potassium thallium vanadium selenide (K2TlVSe4) in I-42m, No. 121, at 1.5 GPa by GGA-PBEsol → min. optical phonon freq. at Γ (imag. as negative) 43.98 cm^-1
Sn3Ge2Pb7 in Cm, No. 8 by GGA-PBEsol → min. optical phonon freq. at Γ (imag. as negative) 11.22 cm^-1
GaBPSb in I212121, No. 24 by LDA → min. optical phonon freq. at Γ (imag. as negative) 93.10 cm^-1
lead tin telluride (Pb5SnTe6) in C2/m, No. 12, +1.5% equibiaxial strain in (100) by PET-MAD-S 1.6 (machine-learned potential) → min. optical phonon freq. at Γ (imag. as negative) -25.06 cm^-1
K2Ag4BiAs in Pmm2 by PET-MAD-S 1.6 (machine-learned potential) → min. optical phonon freq. at Γ (imag. as negative) 40.43 cm^-1
intermetallic LaHfIr2 in P4/mmm, No. 123 by PET-OMat-S (machine-learned potential) → min. optical phonon freq. at Γ (imag. as negative) 65.52 cm^-1
Al4P3Bi in R3m, No. 160 by r²SCAN (remark: metallic, and in good metals electrons carry most of the heat; the lattice part leaves out scattering by electrons, so may be too high) → min. optical phonon freq. at Γ (imag. as negative) 46.28 cm^-1, direction-averaged lattice contribution to the thermal conductivity at room temperature 21.70 W m⁻¹ K⁻¹, lattice thermal conductivity perpendicular to the c axis at room temperature 29.70 W m⁻¹ K⁻¹, Tr(κL)/3 at room temperature with zero isotopic mass variance 21.70 W m⁻¹ K⁻¹
Ag2InBSe4 in I-4, No. 82 by PET-OMat-S (machine-learned potential) → min. optical phonon freq. at Γ (imag. as negative) 27.08 cm^-1
intermetallic BaMgZn in P4/nmm, No. 129 by GGA-PBEsol → min. optical phonon freq. at Γ (imag. as negative) 58.99 cm^-1, phonon resistivity ρph perpendicular to c at room temperature 24.96 uOhm cm, electron-phonon interaction constant lambda 0.456, electron mean free path (EMFP) at room temperature 5.018 nm
potassium lithium oxide (KLiO) in P4/nmm, No. 129 by GGA-PBEsol → min. optical phonon freq. at Γ (imag. as negative) 124.9 cm^-1, mean clamped-ion dielectric constant 3.214, directionally averaged long-wavelength refractive index 1.793, Δn (ne − no) 0.021
titanium vanadium silicide (Ti3VSi4) in Pmmm, No. 47 by PET-OMat-S (machine-learned potential) → min. optical phonon freq. at Γ (imag. as negative) -49.88 cm^-1
cadmium zinc selenide (CdZn3Se4) in Pm, No. 6 by r²SCAN → min. optical phonon freq. at Γ (imag. as negative) 39.99 cm^-1, mean clamped-ion dielectric constant 6.359, directionally averaged long-wavelength refractive index 2.522
In2GaPSb2 in P-4m2, No. 115, cell parameters taken from In2GaAsSb2 by PET-OMat-S (machine-learned potential) → min. optical phonon freq. at Γ (imag. as negative) 33.82 cm^-1
strontium hafnium zirconium phosphide (Sr2HfZrP4) in P2/m, No. 10 by HSE → min. optical phonon freq. at Γ (imag. as negative) 70.81 cm^-1
GaBAs2 in P-4m2, No. 115, at 6 GPa by GGA-PBEsol → min. optical phonon freq. at Γ (imag. as negative) 99.87 cm^-1, direction-averaged lattice contribution to the thermal conductivity at room temperature 60.24 W m⁻¹ K⁻¹, lattice thermal conductivity perpendicular to the c axis at room temperature 64.90 W m⁻¹ K⁻¹, Tr(κL)/3 at room temperature with zero isotopic mass variance 63.05 W m⁻¹ K⁻¹
fluorite-type LuH2 by GGA-PBEsol → min. optical phonon freq. at Γ (imag. as negative) 996.6 cm^-1, electron-phonon interaction constant lambda 0.264, electron mean free path (EMFP) at room temperature 12.02 nm
intermetallic MnCo2Sn3 in Cmmm, No. 65, +1% equibiaxial strain in (100) by r²SCAN (remark: doubtful: the cells may be in different spin or electronic states, so their differences needn't come from the stated change) → min. optical phonon freq. at Γ (imag. as negative) 89.25 cm^-1
iridium platinum nickel silicide (IrPtNiSi3) in R3m, No. 160 by PET-OMat-S (machine-learned potential) → min. optical phonon freq. at Γ (imag. as negative) 73.99 cm^-1
tantalum niobium sulfide (TaNb5S6) in P-31m, No. 162, +3% (0001) biaxial strain, out-of-plane dimension fixed by HSE → min. optical phonon freq. at Γ (imag. as negative) 60.37 cm^-1
AlGaSSe2 in R3m, No. 160 by HSE06+D3 → min. optical phonon freq. at Γ (imag. as negative) 43.00 cm^-1
intermetallic ZrCuGa2 in P4/nmm, No. 129 by MACE-MPA-0 (machine-learned potential) → min. optical phonon freq. at Γ (imag. as negative) 62.00 cm^-1
Ba4SeTe3 in Pmmm, No. 47, at 3 GPa by r²SCAN → min. optical phonon freq. at Γ (imag. as negative) 41.51 cm^-1, mean clamped-ion dielectric constant 5.465, directionally averaged long-wavelength refractive index 2.338
intermetallic ZrRhCuSn in F-43m, No. 216 by HSE → min. optical phonon freq. at Γ (imag. as negative) 104.4 cm^-1
lithium cadmium iodide (Li2CdI4) in P-42m, No. 111 by r²SCAN+D3(BJ)-ATM → min. optical phonon freq. at Γ (imag. as negative) 39.39 cm^-1, mean clamped-ion dielectric constant 3.559, directionally averaged long-wavelength refractive index 1.886, Δn (ne − no) -0.002